First-principles data

According to PBEsol+D3, a (11-20)-oriented surface of GeSi$_3$C$_3$Sn (space group P3m1) (6.8 Å film) (remark: doubtful: it includes the strain energy of another functional's geometry) has a γ$_{surf}$ of 1.36 J m-2.
At the PBE+D3(BJ) level, the (11-20) surface of GeSi2C2Sn (space group P3m1) (3.5 Å film) (remark: doubtful: it includes the strain energy of another functional's geometry) shows a γ$_{surf}$ of 0.94 J m-2.